W2Pb2S5Se3 (space group P3m1) by LDA -> calculated band gap 0.0 eV
rhombohedral Ca3Nb2O8 (space group R-3m) by LDA -> me* 0.47 m_e